Simulation summary

Formula, System, Functional, Remark, ¹⁷O quadrupole coupling constant (C_Q) [MHz]
amorphous InGaZnO4, "O atom (bonded to 3 In and 2 Ga at 1.92 to 2.54 Å), defect-free, quenched sample 2", LAK on r²SCAN geometries, "such values missed their lab check; a learned potential made the glass; the sign means little, as η is near 1", 2.45